First-principles data

* Zr4InGeN2 (P-6m2), (11-20) surface, 6.5 Å film: HISS D(E) averaged from about 0.2 eV below to about 0.2 eV above EF 0.399 states/eV per atom
* TiTa2NbC4(100) (No. 119), 11.0-Å-thick slab: r2SCAN surface energy per unit area 1.75 J/m2
* HfZrS2Se2 (No. 10): r2SCAN+rVV10 calculated maximum bandgap in the neighbourhood of the Fermi energy 0.766 eV, calculated gap between the highest occupied and lowest unoccupied levels 0.766 eV
* Pd8AuSn2 (No. 71), neutral V_Pd defect (next to 1 Au, 8 Pd and 3 Sn), supercell size: 33 atoms: r2SCAN average outward relaxation of the first-neighbor shell around the defect -0.042 Å, maximum host-atom displacement 0.110 Å
* CaInF6, (001) film, roughly 13 angstroms thick: SG4 D(E) averaged from about 0.2 eV below to about 0.2 eV above EF 1.997 states/eV per atom
* B20 RuSi, Te_Ru defect, 1/16 substitution: r2SCAN (remark: doubtful) substitution energy 5.69 eV
* Ag4CdGe2S7 (No. 9), Sn_Ge defect (site 2 of 2), 1/4 substitution: PBEsol calculated maximum bandgap in the neighbourhood of the Fermi energy 0.530 eV, calculated gap between the highest occupied and lowest unoccupied levels 0.530 eV
* CaAlSiH (P3m1), (11-20) surface, 4.1 Å film: AM05 electron affinity (EA) 3.45 eV
* SrCo2Ga5(100) (No. 71), 5.9-Å-thick slab: PBEsol surface energy per unit area 1.26 J/m2
* C40 VSi2 (P6222), (11-20) surface, 5.3 Å film: HISS D(E) averaged from about 0.2 eV below to about 0.2 eV above EF 0.271 states/eV per atom
* Ca2Zn2SiGe (P-6m2), neutral Ge vacancy, 24-atom cell, from the pure elements: HSE06 (remark: doubtful: it includes the strain energy of another functional's geometry) formation enthalpy 2.41 eV
* Mg2HgZnS4 (P3m1), neutral F interstitial, 32-atom cell: r2SCAN+rVV10 (remark: doubtful: the moment doesn't fit the electron count, so bands are partly filled on this k-mesh) net magnetic moment of the simulation cell (spin only) 0.556 Bohr magnetons, maximum site-projected spin moment 0.091 Bohr magnetons
* Fe3Ni (No. 139), Au_Fe defect (site 1 of 2), 1/27 substitution: SOGGA (remark: doubtful: it includes the strain energy of another functional's geometry) substitution energy 0.16 eV
* NiAl2 (No. 139): r2SCAN D(E) averaged from about 0.2 eV below to about 0.2 eV above EF 0.379 states/eV per atom
* InAl3B2P6 (P1), neutral Al vacancy (site 2 of 3), 24-atom cell, from the pure elements: r2SCAN (remark: doubtful: the cell, or its vacuum, may be too small for this result) formation enthalpy 3.18 eV
* layered LiNbO2: HSE06 calculated maximum bandgap in the neighbourhood of the Fermi energy 2.422 eV, calculated gap between the highest occupied and lowest unoccupied levels 2.422 eV